Simulation summary

crystal & symmetry & system & method & remark & result \\
\hline
Ti$_3$VO$_8$ & Immm & neutral Va$_\text{Ti}$ defect (site 2 of 2), 36-atom simulation cell & optB88-vdW & - & mean density of states in a window of roughly ±0.4 eV centred on E$_F$ 0.258 states/eV per atom; net spin magnetization integrated over the cell 0.000 Bohr magnetons; largest on-site spin moment 0.000 Bohr magnetons \\
PbSe2 & I4/mcm & (100) surface, 12.8 Å film & HSE06 & - & E$_{vac}$ − E$_{CBM}$ 4.6 eV \\
MnCuZn$_6$ & P4/mmm & neutral Mn$_\text{Cu}$ defect, 32-atom simulation cell & r2SCAN & - & mean density of states in a window of roughly ±0.4 eV centred on E$_F$ 0.319 states/eV per atom; spin polarization P close to the Fermi level -33.46 %; net spin magnetization integrated over the cell 17.32 Bohr magnetons; largest on-site spin moment 3.796 Bohr magnetons \\
ordered Cd$_{0.8}$Zn$_{0.2}$S$_{0.8}$Te$_{0.2}$ & Cm & neutral Vac$_\text{S}$ defect (site 4 of 4), 30-atom simulation cell & r2SCAN & - & avg. 1NN radial relaxation around the defect (+ outward, − inward) -0.333 Å; largest displacement magnitude among host-lattice atoms 0.513 Å \\
(001) Ag$_2$Zn$_3$Ga$_2$ surface & C2/m & film thickness 19.6 Å & GAM & - & work function φ 4.2 eV \\
(10-10) Sr$_6$RhGa$_2$ surface & P-62m & film thickness 7.6 Å & PBEsol & - & γ$_{surf}$ 0.5 J m-2 \\
Ca$_2$HfPt$_4$Ga$_3$ & P-4m2 & neutral Vac$_\text{Pt}$ defect (site 1 of 3), 30-atom host supercell, chemical potentials taken from the elemental phases & r2SCAN & - & formation energy E$_f$ 2.1 eV \\
ordered Mg$_{0.25}$Cd$_{0.5}$Zn$_{0.25}$Te & Pm & Ag$_\text{Zn}$ defect, substituted fraction x = 1/4 & LDA & doubtful: it includes the strain energy of another functional's geometry & energy of substitution 1.2 eV \\